When a near-interface oxygen vacancy at SiO$_{2}$/4H-SiC(1$\bar{1}$00) (2.0 Å into the amorphous SiO2 from interface 1, at a site bonded to 2 Si) is calculated with TASK (remark: one site in one model; a nearby site is lower; a lower state of another sort isn't counted; the carrier is trapped on other atoms nearby; the same calculation in HSE06 missed its lab check), the position of the 0/-1 charge transition level relative to the valence-band maximum of 4H-SiC is 2.86 eV.